{"compound": "amorphous SiO2 with 1.4 free OH per nm²", "system": "etch step (*O)3Si(OH) + HF(g) + H2O(g) → (*O)2SiF(OH) + *OH + H2O(g) (HF breaking the Si-O back bond, with H2O as the proton's relay), at the Si that starts bonded to O at 1.62, O at 1.63, O at 1.65 and O at 1.66 Å, whose 1.66 Å bond breaks, 1.45 nm² cell", "method": "HSE06-D3(BJ)//r2SCAN+rVV10 with a ωB97M-V cluster correction", "remark": "r2SCAN+rVV10 missed its lab check on barriers; one patch of a glass that a learned potential made; one site of one small amorphous model; the surface is metastable, as it has a lower form", "transition-state energy (relative to the separated reactants) [eV]": -0.52, "reverse barrier (from the adsorbed products) [eV]": 2.09}